DFT results

| Crystal | Symmetry | System | Method | N LVM energy (lowest of 3 modes, fixed host) [meV] | Second-lowest of the three local vibrational mode energies of N (host atoms fixed) [meV] | Highest vibrational mode energy ħω of N (host atoms fixed) [meV] |
|---|---|---|---|---|---|---|
| Al | Fm3̄m | N trapped at a vacancy, nearest neighbors of N: 4 Al | r²SCAN | 66 | 71 | 79 |
| RhSi | Pnma | N trapped at a vacancy of Rh, N next to 3 Si and 1 Rh | r²SCAN | 64 | 72 | 80 |